Calculated properties

* Co(0001), with a full layer of H in fcc hollows, butanethiol adsorbed, 0.84 nm² cell: r2SCAN+rVV10 shortest distance from the molecule's H to the surface's Co 2.94 Å, net Bader charge of the adsorbed molecule -0.01 e